Simulation summary

crystal  space group  case  method  result
BaAgCuSi  R3m  -  WC  density of states within about 0.2 eV of the Fermi energy 0.427 states/eV per atom; average Fermi velocity 5.795 10⁵ m/s
Y2Zn2Te  P-6m2  -  optPBE-vdW  density of states within about 0.2 eV of the Fermi energy 0.624 states/eV per atom; ħω_p (directional average) 2.502 eV; basal-plane Drude plasma energy ħω_p 2.748 eV; Drude ħω_p (c-axis component) 1.920 eV; mean ρ_0 × λ over crystal directions 29.69 10⁻¹⁶ Ω m²; ρλ figure of merit for basal-plane transport 26.13 10⁻¹⁶ Ω m²
Ba2Cu3  R-3m  -  r²SCAN  density of states within about 0.2 eV of the Fermi energy 0.502 states/eV per atom; ħω_p (directional average) 3.476 eV; basal-plane Drude plasma energy ħω_p 3.401 eV; Drude ħω_p (c-axis component) 3.621 eV; mean ρ_0 × λ over crystal directions 21.02 10⁻¹⁶ Ω m²; ρλ figure of merit for basal-plane transport 21.81 10⁻¹⁶ Ω m²
LaPd2SbAs  Cmcm  on the lattice of LaMn2SbAs  GGA-PBEsol  density of states within about 0.2 eV of the Fermi energy 0.750 states/eV per atom
CaAlF6  Fm-3m  +0.75% [111] uniaxial strain  TPSS  density of states within about 0.2 eV of the Fermi energy 1.419 states/eV per atom
Ge3S2Se2Te2  P3m1  on the lattice of Sn3S2Se2Te2  vdW-DF-cx  density of states within about 0.2 eV of the Fermi energy 0.465 states/eV per atom
ZrSnNi4  F-43m  at 2.5 gigapascals  r2SCAN+rVV10  density of states within about 0.2 eV of the Fermi energy 0.902 states/eV per atom
NbNiCuAl  P63mc  -  rVV10  density of states within about 0.2 eV of the Fermi energy 0.547 states/eV per atom